{"formula": "Pb0.143Zn0.857Te", "sg": "F-43m, cubic", "case": "random solid solution", "xc": "r2SCAN+rVV10", "remark": "The cell didn't keep the structure that is given, since its atoms moved up to 1.4 Å from their sites, so its values are those of a distorted form", "mixing energy [meV/atom]": 29.4, "interaction parameter [eV per shared site]": 0.480, "density [g/cm³]": 5.95, "volume above Vegard's law [%]": -2.3}